DFT results

Formula	System	Theory	Remark	¹⁷O NQCC [MHz]	N↑ − N↓ in the atom's Voronoi cell [electrons]
low quartz (silica)	Na interstitial (Na<sub>i</sub>), charge 0, spin 1/2, about C1 symmetry, nucleus: O with 2 Si at 1.60 to 1.76 Å and 1 Na at 2.42 Å, 1.76 Å from the atom with the most spin	r²SCAN on HSE06 geometries	this charge is never the stable one	-3.82	0.131
ferroelectric orthorhombic hafnium oxide	vacant O site (Va<sub>O</sub>), charge -1, spin 1/2, on the O site with 4 Hf at a mean 2.18 Å, about C1 symmetry, nucleus: O with 3 Hf at 2.01 to 2.18 Å, 2.18 Å from the atom with the most spin	r²SCAN on HSE06 geometries	the electron may be partly the host's own	1.78	0.055
alpha-alumina	La at the Al position (La<sub>Al</sub>), charge +1, spin 1/2, about C1 symmetry, nucleus: O with 4 Al at 1.88 to 2.22 Å and 1 O at 2.08 Å, with the most spin	r²SCAN on HSE06 geometries	-	-6.59	0.435